When the palladium rhodium germanide Pd2RhGe in #69 is calculated with r2SCAN meta-GGA, the lightness (L*) is 82, the a* is -1, the CIELAB b* is 2 and the chroma in the CIE L*a*b* colour space is 2.